First-principles data

According to r2SCAN meta-GGA, ScKGe2O6 [C2/c, no. 15] has a shear elastic modulus of 55 GPa and an E of 140 GPa.
At the r2SCAN meta-GGA level, strontium digermanide [Pnma, no. 62] shows a shear elastic modulus of 22 GPa and an E of 55 GPa.
At the r²SCAN+U level, ZnCr3S6O24 [R3, no. 146] shows a shear elastic modulus of 38 GPa and an E of 94 GPa.
According to r²SCAN+rVV10, ZrSnO4 [P2/c] has a shear elastic modulus of 77 GPa and an E of 202 GPa.
At the r²SCAN+rVV10 level, ordered Mg0.4Hg0.2Zn0.4Se [C2, no. 5] shows a shear elastic modulus of 20 GPa and an E of 54 GPa.
At the r2SCAN meta-GGA level, MgSbF5 [P21/c, no. 14] shows a shear elastic modulus of 29 GPa and an E of 73 GPa.
According to r2SCAN meta-GGA, Li3MoO4 [P-1] has a shear elastic modulus of 63 GPa and an E of 155 GPa.
According to r2SCAN meta-GGA, InTeS2 [R-3m, no. 166] has a shear elastic modulus of 11 GPa and an E of 32 GPa.